Calculated properties

As measured, InP (F-43m) has a density of 4.78 g/cm³ (zincblende) and a = 5.87 Å (300 K). Within GGA-PBE, zinc-blende InP in F-43m is found to have a density of 4.579 g/cm³, a mean distance to the nearest neighbour of 2.580 Å, a lattice constant a of 5.958 Å and a mean distance from the In site to its 4 nearest neighbours of 2.580 Å.